Simulation summary

Fe3Co4Ni16B6 [F-43m, #216] by r2SCAN meta-GGA → formation enthalpy -0.20 eV per atom